Computed values

AlIrTa in #189 was studied in TPSS, where its density of states within about 0.4 eV of the Fermi energy equals 0.428 states/eV per atom.
Within OFR2, the point defect Zn_Pt in Al2IrMg4Pt in #187 (1 out of 4) (remark: doubtful) is found to have a density of states within about 0.4 eV of the Fermi energy of 0.342 states/eV per atom.
Bi3La8SeTe4 in #166 was studied in r²SCAN+SOC, where its density of states within about 0.4 eV of the Fermi energy equals 0.553 states/eV per atom.
Mn3O8Te in #3 was studied in DFT (PBEsol), where its density of states within about 0.4 eV of the Fermi energy equals 0.311 states/eV per atom, its spin polarisation near the Fermi level equals -1.52 % and its maximum atom-resolved spin moment equals 2.688 Bohr magnetons.